First-principles data

formula, system, functional, remark, lower limit of log10 of the uptake rate on TiSi2(001) over that on SiO2 (550 °C), upper limit of log10 of the uptake rate on TiSi2(001) over that on SiO2 (550 °C)
clean C54-TiSi2(001) relative to a-SiO2 with a surface coverage of 4.1 OH nm⁻², "initial uptake of MoCl5 after the inhibitor acetylacetone (enol) (100 Pa; a full layer wherever it stays), precursor at 10 Pa", transition-state theory on r2SCAN+rVV10 (no better than guessing on published processes), "this method missed its lab check on sticking probabilities; first steps on ideal surfaces, not a film's selectivity; one patch of a glass that a learned potential made; the limits are for a further step that takes 1 s or no time; the slab has a lower form; this approach missed its lab check on selectivity; uptake on SiO2 may be too low; uptake on TiSi2(001) may be too high", -1.6, 2.2